DFT results

Q: What does PET-MAD-S 1.6 (machine-learned potential) give for orthorhombic Ta3Nb2C5 [Immm]?
A: The heat of formation is -0.7 eV atom⁻¹.

Task: estimate the SevenNet-0 (machine-learned potential) result for La2YAl3O9 [P-3m1].
Answer: highest Gamma-point phonon wavenumber of the calculated cell 780.8 1/cm

Task: estimate the PBEsol result for trigonal In2GaAl9N12 [P31m].
Answer: theoretical bandgap 2.0 eV

Task: estimate the LDA result for F at the O position (FO) in a sheet of CdH2O2 (1/14 substitution) (remark: doubtful: it includes the strain energy of another functional's geometry).
Answer: substitution energy E_sub 0.9 eV

Q: What does r2SCAN give for Zn substituting for Al in B2 AlNi [Pm-3m] (1 in 16)?
A: The cell length a is 2.862 Å, the mean dopant-site bond length (CN = 8) is 2.500 Å and the change in average atomic volume is 0.030 %.

Q: What does PET-OMat-S (machine-learned potential) give for a neutral Si vacancy (VSi) in rhombohedral HfTaSi2 [R-3m] (vs. pure elements, 28 atoms/cell)?
A: The formation enthalpy is 1.9 eV.

Task: estimate the vdW-DF-cx result for Zn at the In position (ZnIn) in rhombohedral InAlO3 [R32] (1/8 substitution) (remark: doubtful: the moment doesn't fit the electron count, so bands are partly filled on this k-mesh).
Answer: theoretical largest gap near EF 2.328 eV and theoretical energy gap between occupied and unoccupied states 0.000 eV

Q: What does LDA give for tetragonal TiCoNiSi6(100) surface [I4mm] (3.6 Å thick film)?
A: The mean nearest-neighbour (NN) spacing is 2.313 Å, the z_max − z_min of the slab's atomic positions is 2.362 Å and the shortest nearest-neighbor distance is 2.216 Å.

As measured, SiO2 (amorphous) has an ionisation energy of 9.4 eV.
Q: What does WC give for alpha-quartz SiO2(0001) surface (5.5 Å thick film)?
A: The ionization potential (IP) is 8.3 eV.

Task: estimate the r²SCAN+D3(BJ) result for a two-dimensional (2D) nanosheet of monoclinic SbPO4 [P21/m] (number of layers: 2) (remark: doubtful).
Answer: electron band mass 3.88 m0

Task: estimate the PBE result for monoclinic Fe4Ni [C2/m].
Answer: heat of formation 0.0 eV atom⁻¹

Q: What does PBE give for rhombohedral In5NAs4 [R3m]?
A: The heat of formation is 0.0 eV atom⁻¹.

Q: What does r2SCAN give for Ga2AlBN2P2 [Pm]?
A: The speed of sound (longitudinal, polycrystalline) is 7.979 km s⁻¹, the aggregate shear-wave velocity VS is 4.683 km s⁻¹ and the elastic-constant Debye temperature TD is 649.0 K.

Task: estimate the PBEsol result for a film with its surfaces parallel to the (001) planes of CoAl (thickness t ≈ 12 Å (ordered-cell indices), Si substitution at the outermost Al sites).
Answer: net spin moment 0.1 μB/atom

Task: estimate the PET-MAD-S 1.6 (machine-learned potential) result for FeSi-type AuBe(001) surface (4.7 Å thick film).
Answer: γ_surf 1.1 J m⁻²

Q: What does PET-MAD-S 1.6 (machine-learned potential) give for monoclinic Ti2SiGe [C2/m]?
A: The bulk elastic modulus is 124 GPa.